Within transition-state theory on rev-vdW-DF2//r²SCAN+rVV10, the reaction Ru(EtCp)2 → C14H17Ru* + H* (by C-H scission, on the surface's metal atoms; Ru(EtCp)2 = bis(ethylcyclopentadienyl)ruthenium) at a full inhibitor layer of (dimethylamino)trimethylsilane (bound by SiMe3(NMe2) → SiC3H9* + C2H6N*; 1.1 per nm²) on (0001)-oriented Ru with a (2×2) superstructure of hcp-bound O (one O per four surface Ru atoms) (A = 1.76 nm², P = 10 Pa) (remark: not checked against measurements; assumes that the H is carried off; the inhibitors move aside, over an unknown barrier; with estimated vibrations) is found to have a log10 of the net rate per site in s⁻¹, ignoring competing reactions (150 °C) of -4.3, a log10 of the net rate per site in s⁻¹, ignoring competing reactions (250 °C) of -3.5 and a log10 of the net rate per site in s⁻¹, ignoring competing reactions (350 °C) of -3.0.
Within transition-state theory on rev-vdW-DF2//r²SCAN+rVV10, triisobutylaluminium adsorbed on a full inhibitor layer of (dimethylamino)trimethylsilane (bound by SiMe3(NMe2) + H* → SiC3H9* + C2H7N; 2.8 per nm²) on a-SiO₂ (4.1 OH/nm²) (A = 1.45 nm² per cell) (remark: not checked against measurements; one patch of a glass that a learned potential made; the slab has a lower form; with estimated vibrations) is found to have a log10 of the rate constant of molecular desorption in s⁻¹ (150 °C) of 12.9.